DFT results

crystal & space group & case & functional & remark & result \\
\hline
pristine RuAl(110) & - & C atom (in C14H17Ru; bonded to 3 H and C; one of 2 alike) of reacted Ru(EtCp)2 (split into C14H17Ru (on Al and Ru) and H (on Ru)), adsorbed at a surface density of 1.00 × 10¹⁴ per cm² & r²SCAN on r²SCAN+rVV10 geometries & other products may be lower; the hole is probably overscreened in this small cell & final-state partial charge on C from Bader analysis, including the charge of the core hole -1.11 e; core-hole-induced increase in the adsorbate's Bader electron count (overestimates CT) 0.63 \\
amorphous TiO$_{2}$ with 4.1 OH/nm² & - & reaction [C6H5N]H* + Ti(NMe2)4 → [C6H5N]Ti(NMe2)3* + HNMe2 (Ti(NMe2)4 = tetrakis(dimethylamido)titanium) at a full inhibitor layer of aniline (bound by aniline + OH* → C6H6N* + H2O; 2.7 per nm²), 1.46 nm² supercell, gas pressure 10 Pa & transition-state theory on HSE06-D3(BJ)//r²SCAN+rVV10 & not checked against measurements; one patch of a glass that a learned potential made; with estimated vibrations & decadic logarithm of the rate coefficient in s⁻¹ for reaction out of the adsorbed state at 250 °C -4.3 \\
gas-phase dissociation ZrCpBr⁺ → ZrCp + Br⁺ & - & - & ωB97M-V//ωB97X-D3(BJ) & not checked against measurements; a ground state's spin is unsure & dissociation energy (T = 0 K) 10.40 eV \\
α-Al$_{2}$O$_{3}$ & R$\bar{3}$c & As substituting for Al, charge +1, spin 1/2, about C3 symmetry, nucleus: Al with 6 O at 1.82 to 1.99 Å, 2.86 Å from the atom with the most spin, mean of 3 alike & PBEsol on HSE06 geometries & this charge is never the stable one & ²⁷Al C$_{Q}$ -2.42 MHz; Voronoi atomic spin population ρ -0.001 electrons \\
α-quartz GeO$_{2}$ & - & Ge vacancy defect, q = -2 & r2SCAN meta-GGA & such values missed their lab check & initial-state Ge 2p core-level shift ΔE$_{B}$ with respect to the perfect crystal for the atom at 4.1 Å from the defect centre -1.54 eV; initial-state O 1s core-level shift ΔE$_{B}$ with respect to the perfect crystal for the atom at 4.2 Å from the defect centre -1.64 eV; oxygen 1s initial-state core-level shift (CLS) in binding energy with respect to the pristine crystal, for the one atom with the lower value among 2 inequivalent types 4.5 Å from the center of the defect -1.91 eV; initial-state O 1s core-level binding energy shift relative to the pristine crystal for an atom 4.5 Å from the defect center (higher value of 2 inequivalent site types at that distance) -1.45 eV; initial-state O 1s core-level shift ΔE$_{B}$ with respect to the perfect crystal for the atom at 5.9 Å from the defect centre -1.56 eV; initial-state O 1s core-level shift ΔE$_{B}$ with respect to the perfect crystal for the atom at 6.0 Å from the defect centre -1.88 eV \\
CH$_{3}$CHCHC(ads) → CH$_{2}$CHCHC(ads) + H(ads) on Al-terminated Al$_{3}$Ti(110) & - & - & harmonic transition-state theory on RPBE//rev-vdW-DF2 & - & log10 of the forward rate coefficient in s⁻¹ at 200 °C 0.2; log10 of the forward rate coefficient in s⁻¹ at 300 °C 2.4; log10 of the forward rate coefficient in s⁻¹ at 400 °C 3.9; log₁₀(k_−1/s⁻¹), reverse step, per site with θ = 1 for each reacting adsorbate, T = 300 °C 6.4 \\
bare Cu(111) & - & reaction [C6H6N]* + HfCp2Cl2 → Cl* + [C6H6N]Hf(C5H5)2Cl (HfCp2Cl2 = dichlorobis(cyclopentadienyl)hafnium) at a full inhibitor layer of aniline (bound by aniline → C6H6N* + ½ H2; 5.4 per nm²), 1.48 nm² cell & optB88-vdW//r²SCAN+rVV10 & not checked against measurements; a surface atom is drawn up, over an unknown barrier & ΔE$_{rxn}$ (separated reactants → adsorbed products) 0.04 eV; net reaction energy with reactants and products at infinite separation 1.42 eV \\
FE ZrO$_{2}$(111) (Pca2_1) between (111)-oriented molybdenum plates with no voltage across them & - & 6 cation monolayers, bcc molybdenum epitaxially strained to the film, atomically sharp interfaces, single domain, P measured from cubic fluorite & LDA on r²SCAN+rVV10 geometries & the same calculation in r2SCAN+rVV10 missed its lab check; the electrode is strained by up to 6.8%; includes any change in the interface's bonding & ΔΦ$_{B}$ for electrons (P away from electrode − P toward electrode) -0.27 eV \\
gas-phase reaction AlMe2(NHEt) → AlHMe2 + HN=CHMe & - & - & ωB97M-V//PBE0-D3(BJ) & not checked against measurements & reaction enthalpy at 298 K 184.0 kJ/mol; reaction Gibbs energy, Δ$_{r}$G, at T = 298 K and p = 1 bar 136 kJ/mol; reaction Gibbs energy, Δ$_{r}$G, at T = 500 K and p = 1 bar 102 kJ/mol; reaction Gibbs energy, Δ$_{r}$G, at T = 700 K and p = 1 bar 68 kJ/mol \\
ionizing electron–Si(SiCl$_{3}$)Cl$_{2}$ collision in the gas phase that yields the SiCl$_{2}$ cation, a neutral SiCl$_{3}$ fragment and 2 free electrons & - & - & PBE0-D3(BJ)//ωB97X-D3(BJ) & not checked against measurements & 0 K thermochemical threshold energy 11.15 eV \\
trigonal LiNbO$_{3}$ & - & As substituting for Nb, best-case growth conditions for incorporation, μ_As = 0 eV and μ_Nb = -4.9 eV with the elemental standard states as zero & r²SCAN with HSE06 band edges & not checked against measurements & ΔE$_{f}$(q = -2) with the Fermi energy at the VBM 8.79 eV; formation energy with the Fermi level at midgap 1.44 eV \\
gaseous GaMe(OSiH3) & - & name: methyl(siloxo)gallium & CCSD(T)//ωB97X-D3(BJ) & not checked against measurements & ionisation energy (vertical) 7.84 eV; adiabatic ionisation potential (AIP) 6.65 eV; E(neutral) − E(anion) with both at the neutral equilibrium geometry 1.33 eV; AEA 1.76 eV; anion VDE 2.14 eV \\
Al$_{3}$Sc (L12, Cu3Au structure type), Σ5 (210)[001] symmetric tilt GB, Mo on Al site & - & substitutional at the most compressed Al site, one solute per 1.12 nm² & r2SCAN meta-GGA & not checked against measurements & E$_{seg}$ relative to a substitutional site in bulk Al$_{3}$Sc (negative if bound) -0.48 eV \\
MgCl2(10-14) & - & reaction Mg* + 2 Cl* + NMe3(g) → Mg vacancy + MgCl2(NMe3)(g) at a top Mg atom (originally bonded to 5 Cl), 1.56 nm² cell & ωB97M-V//r²SCAN+rVV10 & not checked against measurements & net reaction energy per atom removed 2.00 eV \\
gaseous IrCl(CO)2 & - & name: dicarbonylchloroiridium & ωB97M-V//ωB97X-D3(BJ) & - & change in cation energy upon geometry optimization from the neutral structure -0.26 eV; change in anion energy upon geometry optimization from the neutral structure -0.44 eV \\
reaction MoO(acac)2* → Mo(acac)2* + O* on Mo(110) & - & acac: acetylacetonate & harmonic transition-state theory on rev-vdW-DF2 & this method missed its lab check on barriers & log10 of the forward rate coefficient in s⁻¹ at 200 °C 4.8; log10 of the forward rate coefficient in s⁻¹ at 300 °C 6.3; log10 of the forward rate coefficient in s⁻¹ at 400 °C 7.3; log₁₀(k_−1/s⁻¹), reverse step, per site with θ = 1 for each reacting adsorbate, T = 300 °C -2.4 \\
Pca21-phase HfO$_{2}$ doped with 3.12% Al and 3.12% Sc (cation-site basis) and containing 1.56% compensating O vacancies (O-site basis) & - & zero external stress, random alloy modelled by one Hf$_{30}$AlScO$_{63}$ SQS & r²SCAN+rVV10 & - & average Bader charge of Al 2.58 e; average Bader charge of Hf 2.73 e; average Bader charge of Sc 2.13 e; average Bader charge of O -1.37 e \\
a-HfO$_{2}$/a-InGaZn$_{4}$O$_{7}$ stack & - & O atom (bonded to 3 Hf at 2.05 to 2.43 Å; 4.3 Å into the amorphous HfO2 from the interface) in a stack & HSE06 hybrid DFT & one small model of the interface & q$_{IAO}$(O) in the ground state -0.80 e \\
aqueous conversion of [HfCl(OH)2(H2O)4]⁺ (pentagonal bipyramidal, singlet) to [HfCl(OH)2(H2O)3]⁺ (octahedral, singlet) & - & balanced with H2O(l) & LC-ωPBE-D3(BJ)/SMD//B3LYP-D4 with no outer waters & not checked against measurements & Gibbs energy change under standard-state conditions at 25 °C -16.1 kJ/mol \\
amorphous multicomponent oxide with In, Ga and Zn cations in a mole ratio of 2:2:1 & - & O atom (bonded to 1 In and 2 Ga; 2.11 Å from the defect) at interstitial H (charge -1; as a hydroxyl; nearest metals Zn at 2.5 Å, Ga at 2.5 Å, In at 2.7 Å, Ga at 2.8 Å and Ga at 2.8 Å) & r2SCAN meta-GGA & such values missed their lab check; a learned potential made the glass; metals trap two of the electrons, and in HSE06 such forms are almost never as stable as charge +1 & ¹⁷O C_Q 4.25 MHz; electric-field-gradient (EFG) asymmetry η 0.83 \\
wurtzite Al$_{0.67}$Sc$_{0.33}$N alloyed with La at 8.33% of the cation sites & - & (0001) film, biaxial strain ε = -1%, one Al$_{28}$Sc$_{16}$La$_{4}$N$_{48}$ quasirandom cell, lowest-lying unconstrained +P to −P path found, 48 f.u. & r²SCAN+rVV10 & - & volume per cation site at the transition state 24.74 Å³; c/a at the transition state 1.596; calculated E$_{g}$ (at the transition state) 2.7 eV \\
intermediate in the gas-phase exchange of ligands between ZnCl$_{2}$ and AlI$_{3}$ to give ZnClI and AlClI$_{2}$ & - & singlet spin state, old bonds retained alongside the new & ωB97M-V//ωB97X-D3(BJ) & not checked against measurements & relative enthalpy at 298 K (vs. separated reactants) -123.9 kJ/mol \\
Ca-doped antipolar orthorhombic Pbca HfO$_{2}$ with 3.12% Ca on the cation sites and 1.56% charge-compensating O vacancies on the O sites & - & coherent with the (001) plane of the polar phase at 0% biaxial strain, in its own most stable orientation, one SQS supercell (Hf$_{31}$CaO$_{63}$) & DFT-LDA & not checked against measurements & pseudocubic short-axis length 4.981 Å; intermediate pseudocubic lattice parameter 5.011 Å; max(a$_{pc}$, b$_{pc}$, c$_{pc}$) 5.185 Å \\
Si0.5Ge0.5(100)-(2×1), with one H on each dimer atom, after adsorbing 13.1 O per nm² & - & 1.23 nm² cell & r²SCAN+rVV10 & a rebuilt layer, which a real surface needn't reach; from a provisional projection; one random arrangement of the alloy & mean ICOHP of the intact back bonds to Ge, Si before the modification (surface Ge bonded to 1 O of the added atoms) -5.25 eV; mean ICOHP of the intact back bonds to Ge, Si after the modification (surface Ge bonded to 1 O of the added atoms) -5.39 eV \\
gas-phase electron-impact dissociative ionization PtBr(CO)$_{2}$ + e⁻ → Br⁺ + Pt(CO)$_{2}$ + 2e⁻ & - & - & PBE0-D3(BJ)//ωB97X-D3(BJ) & not checked against measurements & 0 K thermochemical threshold energy 13.48 eV \\
methylated amorphous SiO2 (a model of SiOCH), with 2.8 Si-CH3 and 1.4 OH per nm² & - & tetrakis(dimethylamido)titanium adsorbed, 1.45 nm² cell & transition-state theory on optB88-vdW//r²SCAN+rVV10 & not checked against measurements; one patch of a glass that a learned potential made; the slab may have a lower form & Arrhenius activation energy of molecular desorption at 250 °C 1.06 eV; 150 °C rate constant for desorption as the intact molecule, as log10(k/s⁻¹) 6.7; 250 °C rate constant for desorption as the intact molecule, as log10(k/s⁻¹) 9.1; 350 °C rate constant for desorption as the intact molecule, as log10(k/s⁻¹) 10.8; 450 °C rate constant for desorption as the intact molecule, as log10(k/s⁻¹) 11.9 \\
CH$_{3}$NCH(ads) → CH$_{3}$NC(ads) + H(ads) on C54-TiSi$_{2}$(131) (Si/Ti termination, a < b < c) & - & - & RPBE//rev-vdW-DF2 & - & forward activation barrier from the adsorbed reactant 0.71 eV \\
gaseous Cu(Me-amd) & - & 10 Pa in 100 Pa of N2, Me-amd: N,N'-dimethylacetamidinate & CCSD(T)//PBE0-D3(BJ) & not checked against measurements & log₁₀ of the equilibrium monomer fraction on a formula-unit basis at 100 °C -23.2; log₁₀ of the equilibrium monomer fraction on a formula-unit basis at 200 °C -16.6; log₁₀ of the equilibrium monomer fraction on a formula-unit basis at 300 °C -12.4; log₁₀ of the equilibrium monomer fraction on a formula-unit basis at 400 °C -9.4 \\
2H-MoSe$_{2}$ & - & H substituting for Se & r²SCAN+rVV10 with HSE06 band edges & such peaks were too low in GaN; this method missed its lab check on levels & free-to-bound emission peak (radiative hole capture, initial q = -1) 0.79 eV \\
amorphous Ta$_{2}$O$_{5}$ with 4.7 OH/nm² & - & reaction [C2H3O2]* + MoO2Cl2 → Cl* + [C2H3O2]MoO2Cl* at a full inhibitor layer of acetic acid (bound by AcOH + OH* → C2H3O2* + H2O; 3.9 per nm²), cell footprint 1.27 nm² & r²SCAN+rVV10 & not checked against measurements; in the adsorbed product the ligand only bridges to the surface; one patch of a glass that a learned potential made; the reference layer relaxed to a lower form; the slab has a lower form & ΔE$_{rxn}$ (separated reactants → adsorbed products) -0.92 eV \\
amorphous HfO$_{2}$ with 6.7 OH/nm² & - & reaction O-H* + MoCl5 → O-MoCl4* + HCl, cell footprint 1.19 nm² & r²SCAN+rVV10 & this method missed its lab check on barriers; includes a rearrangement of the surface; one patch of a glass that a learned potential made; the saddle may be that of another motion & activation energy from the adsorbed state 0.99 eV \\
4H-SiC & P6$_{3}$mc & defect pair of a C vacancy defect and Ti substituting for Si, 4H phase, S = 1/2 center at the C h site and Si k site, net charge +1 e, local symmetry close to Cs & r²SCAN on HSE06 geometries & - & total net spin on carbon atoms 0.20 electrons; total net spin on silicon atoms 0.40 electrons; total net spin on titanium atoms 0.40 electrons \\